- pair of bare Ru(0001) and, as its reference, amorphous HfO2 with 6.7 OH/nm², initial uptake of HfCl4 after the inhibitor butylamine (100 Pa; a layer with a one-molecule gap in each cell wherever it stays), precursor at 10 Pa: transition-state theory on optB88-vdW//r2SCAN+rVV10 (no better than guessing on published processes) (remark: r2SCAN+rVV10 missed its lab check on sticking probabilities; first steps on ideal surfaces, not a film's selectivity; one patch of a glass that a learned potential made; this approach missed its lab check on selectivity; uptake on Ru(0001) may be too high) log10 of the ratio of the uptake rate on Ru(0001) to that on HfO2 at 150 °C 0.0